Calculated properties

Compound; Space group; Theory; Remark; Result
triclinic Cs₃LuBrCl₅; P1; HSE; without LO-TO splitting; highest zone-center phonon 260 cm-1
tetragonal SrAl₂GaSi; I4mm; GGA-PBEsol; -; formation energy -0.33 eV/atom
orthorhombic ordered Mg₀.₅Hg₀.₅Se; Pmn2₁; PET-OMAD-S (machine-learned potential); -; volume 25.1 Å³/atom
tetragonal Ti₈Mo₂CuNi; I4/mmm; DFT-LDA; -; density of states within about 0.4 eV of the Fermi level 1.447 states/eV per atom